Within r²SCAN ΔSCF, the point defect V_O in rutile tin dioxide (charge 0, atom: Sn with 5 O at 2.06 to 2.07 Å, 2.0 Å from the defect) (remark: such values missed their lab check, which had only other elements; less sure, as charge may have moved towards the hole) is found to have a Sn 3d core-level binding energy shift from the defect-free crystal of -0.27 eV and a screening contribution to the Sn 3d binding-energy shift with respect to the pristine crystal of -0.60 eV.